{"formula": "Cr2NiO3", "sg": "P-3m1", "xc": "LDA", "D(E) averaged from about 0.4 eV below to about 0.4 eV above EF [states/eV per atom]": 0.790, "largest atomic spin magnetic moment [Bohr magnetons]": 3.062}